DFT results

1. Sr2Ag2Sn [C2/c]: r2SCAN nearest neighbours (Ag–Ag) 2.79 Å, nearest neighbours (Ag–Sn) 2.94 Å, nearest neighbours (Sr–Ag) 3.27 Å
2. Nd1 Rh1 Si2 [Cmcm, no. 63]: r2SCAN interband ε2 (3 eV) 11, interband ε2 (5 eV) 8.3
3. Fe1 Mo2 Ni3 [P63/mmc, no. 194]: r2SCAN net moment 1.0 μB per atom
4. Mg1 Ru4 Zr5 [P4/mmm, no. 123]: r2SCAN unscreened plasma energy of free electrons 2.83 eV, least unscreened plasma energy over polarisations 1.77 eV, lowest plasmon 12.49 eV, sunlight absorbed by an opaque piece 43 %, daylight through a 10 nm film 21 %, width of hyperbolic range 0.00 eV